DFT results

When AsSSi [No. 2] (temp. 300 K) is calculated with r2SCAN+rVV10, the cubic forces at classical thermal displacements percent of harmonic is 15, the four phonon percent of heat carrying phonons scattering is 11 and the tunnelling percent of conductivity is 1.